Calculated properties

TaMn2Si (Fm-3m), neutral Ta vacancy, 32-atom cell
functional: DFT-r2SCAN
electronic DOS in a window of about ±0.4 eV centered on the Fermi energy: 0.369 states/eV per atom
degree of spin polarisation around EF: -56.19 %
total magnetic moment per cell: 13 μ_B
maximum site-projected spin moment: 2.034 μ_B

TiNbSi (Ima2)
functional: RPA@r2SCAN
ΔH_mix relative to Ti2Si (I4/mcm) and Nb2Si (I4/mcm): -19.14 meV atom⁻¹